Simulation summary

orthorhombic ZrSc5VTe2 [Amm2, orthorhombic]; r²SCAN; average distance from Sc to its 2 nearest neighbors: 2.906 angstrom